DFT results

According to GGA-PBEsol, a neutral As monovacancy in rhombohedral SbAs in R3m, no. 160 (supercell size: 32 atoms) has a density of states N(E) averaged over approximately E_F ± 0.4 eV of 0.314 states/eV per atom.
According to LDA, the cubic HfOS (001) surface in P213, no. 198 (film thickness 8.4 Å) has a theoretical direct band gap of 2.257 eV.